{"compound": "Y6MgRu5", "space_group": "Immm", "method": "r2SCAN", "mean atomic volume [Å3/atom]": 20.4}